compound, symmetry, method, volume [Å3/atom]
Bi2CaBa2, "Cmc21, orthorhombic", r²SCAN+rVV10, 43.4
Cr8O21, "P-1, triclinic", r²SCAN+U, 14.0
Rh2CsAs2, "I4/mmm, tetragonal", DFT-r2SCAN, 24.0
HgAg2GeTe3Se, "Cm, monoclinic", HSE06+D3, 28.9